DFT results

Within derived from Berry phases for the Born charges (r²SCAN+U), manganocolumbite (MnNb2O6) is found to have a maximum principal-axis Born charge Z* for Nb of 7.11 e. kesterite Cu2ZnSnS4 was studied in AMSET without the carriers' screening of phonons (r²SCAN's bands fitted to HSE06's, with spin-orbit coupling), where its ratio of POP to total scattering rate for electrons in the pristine crystal at T = 600 K equals 93 %, its n-type power factor anisotropy at 600 K (AMSET, best-axis peak over worst-axis value at the same doping) equals 1.2, its n-type PF_max at 600 K (AMSET, best axis) equals 7.8 μW/(cm K²), its electron conductivity σn at 600 K (10¹⁹ electrons/cm³, AMSET) equals 214 S/cm and its μn from AMSET at 600 K and 10¹⁹ electrons/cm³ equals 133 cm²/(V s). Within r²SCAN+rVV10, SrWN3 (P1) is found to have a lattice contribution to the thermal conductivity at 300 K, maximized over direction (Boltzmann equation, r2SCAN functional) of 9.87 W/(m K). Within r²SCAN, Rh2SnAs (P-6m2) is found to have a calculated E_gap of 0.0 eV.